First-principles data

Ga-doped layered hexagonal Zn0.67Mg0.33O with charge-compensating cation vacancies (Ga on 8.33%, vacancies on 4.17% of cation sites), layers held flat, fully relaxed Zn26Mg16Ga4O48 supercell, one special quasi-random structure by r2SCAN+rVV10 → volume per cation site 21.99 Å³, c/a ratio 1.265